Computed values

At the DFT-r2SCAN level, BaMnCoSi<sub>2</sub> [P4/nmm] shows a max. atomic moment of 3.38 Bohr magnetons, a net magnetization of 0.00 T, a magnitude of the spin polarization at the Fermi level of 0.0 % and a min(E<sub>non</sub>-FM) − E<sub>FM</sub> of -23.9 meV per magnetic atom.
At the DFT-r2SCAN level, Mn3PtC [Pm-3m] shows a max. atomic moment of 3.27 Bohr magnetons, a net magnetization of 0.00 T, a magnitude of the spin polarization at the Fermi level of 0.0 % and a min(E<sub>non</sub>-FM) − E<sub>FM</sub> of -160 meV per magnetic atom.
According to DFT-r2SCAN, LaMnSbO [P4/nmm] has a current spin polarization along the optimal direction of 0.0 %, a maximal altermagnetic spin-splitting energy of 0.00 eV and an average altermagnetic (AM) splitting of opposite-spin bands of 0.000 eV.
According to DFT-r2SCAN, Rb5AuBi2 [C2/m] has a net spin moment of 0.00 μB per atom.
According to DFT-r2SCAN, BaI2 [Fd-3m] has a formation energy from the elements of -2.02 eV/atom. As measured, BaI2 (PbCl2 type, Pnma) has a formation enthalpy of -144 kcal/mol (298 K).
According to r2SCAN+rVV10, Cs<sub>3</sub>RbO<sub>2</sub> [R-3m] has a calculated band gap E<sub>g</sub> of 1.29 eV.
At the DFT-PBE level, Au<sub>3</sub>Zn<sub>4</sub> [I-43d] shows a net spin moment of 0.00 μB per atom.
At the r2SCAN+U level, BaSrCo<sub>2</sub>O<sub>5</sub> [P4/mbm] shows a formation energy from the elements of -2.08 eV/atom.
According to r2SCAN+U, KMn<sub>2</sub>Cl<sub>6</sub> [I-42m] has a crystal density of 2.63 g cm⁻³, an E<sub>compound</sub> − E<sub>competing</sub> phases of 62 meV atom⁻¹ and a N(E<sub>F</sub>) of 0.14 per eV per atom.
According to DFT-r2SCAN, CsZn4SbP2 [R-3m] has a calculated band gap E<sub>g</sub> of 0.00 eV.
At the DFT-PBE level, TaRu3B [Pm-3m] shows a net spin moment of 0.00 μB per atom.
At the DFT-r2SCAN level, BaAg2SiS4 [I222] shows a net spin moment of 0.00 μB per atom.